Simulation summary

Neutral v_Ni (site 4 of 5) in VNi14Si (P4/mmm) (32 atoms per supercell) was studied in DFT-r2SCAN (remark: doubtful), where its density of states within about 0.4 eV of the Fermi energy equals 0.957 states/eV per atom, its spin polarisation near the Fermi level equals -55.41 %, its net μ_spin per cell equals 11.21 μB and its maximum atom-resolved spin moment equals 0.872 μB. Within DFT-PBEsol, neutral V_Au in AuNiSb (F-43m) (24 atoms per supercell) is found to have a density of states within about 0.4 eV of the Fermi energy of 0.588 states/eV per atom. Within DFT-PBEsol, W_Si in A15 Mo3Si (Pm-3n) (1 in every 8 substituted) is found to have a density of states within about 0.4 eV of the Fermi energy of 0.585 states/eV per atom. Within DFT-r2SCAN, ordered Sn0.125Ge0.875 (Imm2) is found to have a density of states within about 0.4 eV of the Fermi energy of 0.051 states/eV per atom.